r2SCAN+rVV10 predicts that TiCl₄ on bare La₂O₃(0001) in its hexagonal polymorph (coverage 0.83 per nm², intact) has a min. d(Cl–La), adsorbate Cl to surface La of 3.14 Å, a min. d(Ti–O), adsorbate Ti to surface O of 1.73 Å and a largest change in Ti-Cl bond length on adsorption of 0.310 Å.